DFT results

Crystal	Space group	System	Functional	Result
Ni7AuSn8	P-3m1	-	SG4	electronic DOS in a window of about ±0.4 eV centered on the Fermi energy 0.474 states/eV per atom
VCu2	Cmcm	-	mBEEF	electronic DOS in a window of about ±0.4 eV centered on the Fermi energy 0.763 states/eV per atom
Fe6C3N2	R-3m, no. 166	P = 6 GPa	LDA	electronic DOS in a window of about ±0.4 eV centered on the Fermi energy 0.817 states/eV per atom
Fe6Cu3PdNi2	P4/mmm, no. 123	-2.25% equibiaxial strain in (001)	PBEsol	electronic DOS in a window of about ±0.4 eV centered on the Fermi energy 0.833 states/eV per atom; spin polarization P close to the Fermi level -42.89 %; maximum spin magnetic moment on a single atom 2.628 μ_B; E_strained − E_unstrained 9.802 meV/atom; half-trace of the in-plane stress tensor (compression negative) -5.803 GPa